DFT results

We ran r2SCAN+rVV10 on one Xe atom on free-standing monolayer h-BN with a 13-atom hole (the three rings about one B) whose 9 rim atoms each carry one H and found that its zero-point correction to the energy relative to the free gas (at the transition state for passing through) is 0.008 eV.